Computed values

According to phonons alone in PBEsol, at 300 K, BaIn2 in Imma has a mean free path of electrons at 300 K of 14.0 nm.

At the G0W0@r²SCAN level, LiBeN in P21/c shows a calculated excess of the least direct gap over the band gap by G0W0, before the exciton of 0.28 eV.

At the HSE06 level, Al2Te4O11 in #7 shows a volume of 14.4 Å³/atom.

According to r2SCAN, ZrGeSi in #63 has a root-mean-square Fermi velocity of 6.13 10⁵ m/s, a plasma frequency along a of 3.91 eV, a plasma frequency along b of 2.06 eV and a plasma frequency along c of 3.63 eV.

According to r2SCAN, ScGe in #63 has a formation energy of -0.90 eV/atom.

According to r²SCAN, with independent particles, ZrCu4Al2 in #139 has a film's extinction coefficient k at 248 nm of 2.39 and a film's refractive index n at 248 nm of 1.51.

At the r²SCAN+rVV10 level, the (011) surface of SrYCuTe3 in Cmcm shows an ionization energy of 4.86 eV.

According to r2SCAN, ordered ScMg0.5Zn1.5 (111) in #123 has a surface energy of 1.31 J/m2.